We ran PET-OMat-S (machine-learned potential) on Al3In4Sb3As4 (R3m) and found that its lowest optical phonon at the zone centre (negative if imaginary) is 23.89 cm⁻¹.